r²SCAN+D3(BJ) run on Ga1 In1 Te2 (P-3m1), atomically thin sheet, 2 layers thick finished: E_vac − E_CBM = 3.92 eV
TM run on SrZn2P2 (I4/mmm), (100) surface, 11.7 Å film finished: E_vac − E_CBM = 3.48 eV
SG4 run on Pb2GeBr6 (P-31m), sheet, 4 layers finished: E_vac − E_CBM = 3.86 eV
DFT (PBEsol) run on (11-20)-oriented Ac1 Cs1 S2 surface (R-3m), 6.6 Å thick film finished: E_vac − E_CBM = 2.02 eV
r2SCAN meta-GGA run on (010)-oriented Al2 As1 In3 P4 surface (Imm2), 4.1 Å thick film finished: E_vac − E_CBM = 3.60 eV
DFT-LDA run on (010)-oriented Cd1 Hg2 Se5 Zn2 surface (Imm2), 8.3 Å thick film finished: E_vac − E_CBM = 4.53 eV
DFT (PBEsol) run on (100)-oriented Al1 N7 Sc6 surface (C2/m), 9.8 Å thick film finished: E_vac − E_CBM = 2.94 eV
r2SCAN meta-GGA run on (001)-oriented K2NiF4-type C2S surface, 11.6 Å thick film finished: E_vac − E_CBM = 0.60 eV